Simulation summary

DFT (PBEsol) predicts that Rb$_{2}$TiBr$_{4}$Cl$_{2}$ [I4/mmm, No. 139] has a highest phonon frequency at q = 0 for the cell used in the calculation of 344.6 1/cm and an energy relative to the composition-weighted average of Rb$_{2}$TiBr$_{6}$ and Rb$_{2}$TiCl$_{6}$ in their Fm-3m forms of 2.016 meV atom⁻¹.
SevenNet-l3i5 (machine-learned potential) gives HfSnGeSiO$_{8}$ [Imm2, No. 44] a highest phonon frequency at q = 0 for the cell used in the calculation of 834.6 1/cm.
PET-OMat-S (machine-learned potential) predicts that VW$_{3}$Ir$_{4}$ [Imm2, No. 44] has a highest phonon frequency at q = 0 for the cell used in the calculation of 236.6 1/cm.
PET-OMAD-S (machine-learned potential) predicts that Ba$_{3}$AsPS$_{8}$ [P3m1, No. 156] has a highest phonon frequency at q = 0 for the cell used in the calculation of 578.8 1/cm.
DFT (PBEsol) predicts that Ge [I4/mmm, No. 139] has a highest phonon frequency at q = 0 for the cell used in the calculation of 295.8 1/cm.
SevenNet-0 (machine-learned potential) gives Ba$_{2}$SrRuO$_{5}$ [Immm, No. 71] a highest phonon frequency at q = 0 for the cell used in the calculation of 531.9 1/cm.
MACE-MPA-0 (machine-learned potential) gives Sb$_{2}$Ga$_{2}$O$_{4}$SeS [I4mm, No. 107] a highest phonon frequency at q = 0 for the cell used in the calculation of 536.1 1/cm.
MACE-MPA-0 (machine-learned potential) predicts that Fe$_{2}$Co$_{4}$Si$_{3}$Ge [Pmm2, No. 25] has a highest phonon frequency at q = 0 for the cell used in the calculation of 387.8 1/cm and an energy relative to the composition-weighted average of FeCo$_{2}$Ge$_{2}$ and FeCo$_{2}$Si$_{2}$ in their Pmma forms of 2.057 meV atom⁻¹.
DFT (PBEsol) gives InGa4Sb5 [Imm2] a highest phonon frequency at q = 0 for the cell used in the calculation of 216.6 1/cm.
MACE-MPA-0 (machine-learned potential) gives ordered Ca$_{4}$Mg$_{0.5}$Zn$_{2.5}$ [Amm2, No. 38] a highest phonon frequency at q = 0 for the cell used in the calculation of 210.0 1/cm and an energy relative to the composition-weighted average of Ca$_{4}$Mg$_{3}$ and Ca$_{4}$Zn$_{3}$ in their I4/mmm forms of -3.267 meV atom⁻¹.
SevenNet-l3i5 (machine-learned potential) predicts that Ba3SrO8 [Fmmm] has a highest phonon frequency at q = 0 for the cell used in the calculation of 876.3 1/cm.
PET-OMat-S (machine-learned potential) predicts that AgAlSeS [I2$_{1}$2$_{1}$2$_{1}$, No. 24] has a highest phonon frequency at q = 0 for the cell used in the calculation of 406.6 1/cm.